DFT results

compound; space group; method; result
SrPd2PtAs; P4/nmm; DFT-r2SCAN; "electrons per atom (filled shells, As 4p) 3.8; band centre from the Fermi level (filled shells, As 4p) -4.18 eV"
Sc4PtIn3; No. 123; DFT-r2SCAN; "electrons per atom (filled shells, In 5p) 2.5; band centre from the Fermi level (filled shells, In 5p) -2.55 eV"
Ag3BiF7; Cm; DFT-r2SCAN; "elastic constant (C44) 11.7 GPa; elastic constant (C55) 15.0 GPa; elastic constant (C66) 11.1 GPa; elastic constant (C15) -17.2 GPa; elastic constant (C25) -7.8 GPa; elastic constant (C35) -13.0 GPa"
C8H18Cl4Si2; P-1; r²SCAN+rVV10; distance to the next valence band 0.83 eV
Mn3NiAs4; P2/m; DFT-r2SCAN; states at the Fermi level 0.59 per eV per atom
Rb3LiNp2Se6; No. 12; r²SCAN+rVV10; "mean Bader charge (Rb) 0.79 e; mean Bader charge (Li) 0.92 e; mean Bader charge (Np) 1.93 e; mean Bader charge (Se) -1.19 e"
VWO4; No. 33; r²SCAN+U; "nearest neighbours (W–O) 1.88 Å; nearest neighbours (V–O) 1.94 Å"
Sc3ZrIn4; No. 51; DFT-r2SCAN; net magnetic moment 0.00 μB/atom